Calculated properties

When a surface O atom (bonded to Si, and to Al of the adsorbate; 0.3 Å below the adsorbate-free surface's top heavy atom) beside the adsorbed product of the step O-AlMe(OiPr)* + O3 → O-AlMe(OCMe2-OOOH)* (earlier: AlMe2(OiPr) monomer binds at O-H and loses Me as CH4) on (101) face of alpha-cristobalite SiO2 carrying 4.9 hydroxyls per square nanometre as single silanols (0.61 nm⁻² coverage) is calculated with r2SCAN on r2SCAN+rVV10 geometries (remark: the product may have lower forms), the initial-state Bader charge of O (no core hole) is -1.62 e and the final-state Bader charge of O, including the core-hole charge is -0.89 e. When a surface O atom (bonded to 3 Hf, and to Mo of the adsorbate; 1.2 Å below the adsorbate-free surface's top heavy atom) beside the adsorbed product of the step MoO2Cl2 → MoO2Cl* + Cl* on bare monoclinic HfO2(-111) (coverage 0.76 per nm²) is calculated with r2SCAN on r2SCAN+rVV10 geometries (remark: the product may have lower forms), the initial-state Bader charge of O (no core hole) is -1.30 e and the final-state Bader charge of O, including the core-hole charge is -0.82 e. When a surface O atom (bonded to 2 Al, and to Al of the adsorbate; level with the adsorbate-free surface's top heavy atom) beside the adsorbed product of the step O-AlCl2* + H2O → O-AlCl(OH)* + HCl (earlier: AlCl3 monomer binds at O-H and loses Cl as HCl) on hydroxyl-terminated α-Al2O3(0001) at a bridging OH coverage of 15.3 nm⁻² (0.73 nm⁻² coverage) is calculated with r2SCAN on r2SCAN+rVV10 geometries (remark: the product may have lower forms), the initial-state Bader charge of O (no core hole) is -1.65 e and the final-state Bader charge of O, including the core-hole charge is -0.93 e.